Calculations on atomic O adsorbed on Ru(0001) precovered with 1.3 chd per nm² (1.59 nm² cell, chd: 1,3-cyclohexadiene) with optB88-vdW//rev-vdW-DF2 (remark: the same calculation in rev-vdW-DF2 missed its lab check on clean surfaces; the search may have missed a lower arrangement of the layer; the clean surface's cell may differ in width) yield a coverage-induced change in adsorption energy from the clean surface (positive if weaker) of 0.01 eV.
Calculations on NH2NH adsorbed on the (111) face of iridium after preadsorption of 1.9 C5H4CH3 groups per nm² (1.61 nm² cell) with rev-vdW-DF2 (remark: this method missed its lab check on clean surfaces; the clean surface's cell may differ in width) yield a coverage-induced change in adsorption energy from the clean surface (positive if weaker) of 0.53 eV.
Calculations on Ni(acac)2 adsorbed on Al/Ni-terminated NiAl(110) precovered with 7.3 CH3 per nm² (1.64 nm² cell, acac: acetylacetonate) with r2SCAN+rVV10//rev-vdW-DF2 (remark: the same calculation in rev-vdW-DF2 missed its lab check on clean surfaces; it binds differently on the clean surface) yield a coverage-induced change in adsorption energy from the clean surface (positive if weaker) of 1.23 eV.
With optB88-vdW//rev-vdW-DF2, we obtain for Si3H8* on Si-terminated C54-TiSi2(111) precovered by Br* at 8.8 nm⁻² (1.36 nm² cell) (remark: the same calculation in rev-vdW-DF2 missed its lab check on clean surfaces; the surface itself rearranges; the layer rearranges into a lower form than its reference; it may split as it lands; an adsorbed state may be short-lived; the search may have missed a lower arrangement of the layer; may include a further rebuilding of the surface; the layer is metastable; it binds differently on the clean surface) a coverage-induced change in adsorption energy from the clean surface (positive if weaker) of 0.26 eV.
Calculations on Cu(dmap)2 adsorbed on Al-terminated θ-CuAl2(001) precovered with 5.5 CH3 per nm² (1.83 nm² cell, dmap: 1-dimethylamino-2-propoxide) with r2SCAN+rVV10//rev-vdW-DF2 (remark: the same calculation in rev-vdW-DF2 missed its lab check on clean surfaces; the surface itself rearranges; the layer rearranges into a higher form than its reference, and a lower one may exist; it binds differently on the clean surface) yield a coverage-induced change in adsorption energy from the clean surface (positive if weaker) of 0.82 eV.
Calculations on SiCl3_ad on the Si termination of tetragonal MoSi2(112) already bearing O adatoms at an areal density of 12.1 nm⁻² (1.24 nm² cell) with RPBE//rev-vdW-DF2 (remark: the same calculation in rev-vdW-DF2 missed its lab check on clean surfaces; the surface itself rearranges; the layer rearranges into a lower form than its reference; an adsorbed state may be short-lived; may include a further rebuilding of the surface) yield a coverage-induced change in adsorption energy from the clean surface (positive if weaker) of 0.86 eV.
Calculations on Rh(acac)(CO)2 adsorbed on Rh(111) precovered with 10.2 O per nm² (1.57 nm² cell, acac: acetylacetonate) with r2SCAN+rVV10//rev-vdW-DF2 (remark: the same calculation in rev-vdW-DF2 missed its lab check on clean surfaces; the slab's lower magnetic state isn't used; it binds differently on the clean surface) yield a coverage-induced change in adsorption energy from the clean surface (positive if weaker) of 2.56 eV.
With optB88-vdW//rev-vdW-DF2, we obtain for H2(ads) on CH2CHCH2-precovered Mo(110) with a CH2CHCH2 areal density of 2.7 × 10^14 cm⁻² (1.12 nm² cell) (remark: the same calculation in rev-vdW-DF2 missed its lab check on clean surfaces; it may split as it lands) a coverage-induced change in adsorption energy from the clean surface (positive if weaker) of 0.00 eV.
With optB88-vdW//rev-vdW-DF2, we obtain for SiH3Cl adsorbed on Si-terminated NiSi2(111) precovered with 3.3 (EtCp) per nm² (1.54 nm² cell) (remark: the same calculation in rev-vdW-DF2 missed its lab check on clean surfaces; the layer has a lower arrangement that the search missed; the search may have missed a lower arrangement of the layer; the clean surface's cell may differ in width) a coverage-induced change in adsorption energy from the clean surface (positive if weaker) of -0.08 eV.
Calculations on Al(C2H5)3 adsorbed on Al-terminated RuAl(100) precovered with 2.5 acac per nm² (1.61 nm² cell, acac: acetylacetonate) with rev-vdW-DF2 (remark: this method missed its lab check on clean surfaces; the clean surface's cell may differ in width) yield a coverage-induced change in adsorption energy from the clean surface (positive if weaker) of 0.52 eV.
Calculations on Co(cyclo[CCHCHCHCH]) adsorbed on Si-terminated CoSi2(111) precovered with 2.0 Co(Cp) per nm² (1.49 nm² cell) with RPBE//rev-vdW-DF2 (remark: the same calculation in rev-vdW-DF2 missed its lab check on clean surfaces; the clean surface's cell may differ in width) yield a coverage-induced change in adsorption energy from the clean surface (positive if weaker) of 0.56 eV.
With r2SCAN+rVV10//rev-vdW-DF2, we obtain for Ni(iPr-amd)2 adsorbed on Ni/Si-terminated NiSi(111) precovered with 2.6 H per nm² (1.54 nm² cell, iPr-amd: N,N'-diisopropylacetamidinate) (remark: the same calculation in rev-vdW-DF2 missed its lab check on clean surfaces; the surface itself rearranges; the layer rearranges into a higher form than its reference, and a lower one may exist; it binds differently on the clean surface) a coverage-induced change in adsorption energy from the clean surface (positive if weaker) of 0.75 eV.
Calculations on SiH4 adsorbed on Ni-terminated δ-Ni2Si(100) (axes b < a < c) precovered with 1.9 (EtCp) per nm² (1.57 nm² cell) with optB88-vdW//rev-vdW-DF2 (remark: the same calculation in rev-vdW-DF2 missed its lab check on clean surfaces; it may split as it lands; the clean surface's cell may differ in width) yield a coverage-induced change in adsorption energy from the clean surface (positive if weaker) of 0.24 eV.
Calculations on atomic I adsorbed on Ru/Si-terminated CsCl-type RuSi(110) precovered with 2.9 Me-amd per nm² (1.7 nm² cell, Me-amd: N,N'-dimethylacetamidinate) with rev-vdW-DF2 (remark: this method missed its lab check on clean surfaces; the layer rearranges into a higher form than its reference, and a lower one may exist; the clean surface's cell may differ in width) yield a coverage-induced change in adsorption energy from the clean surface (positive if weaker) of 0.14 eV.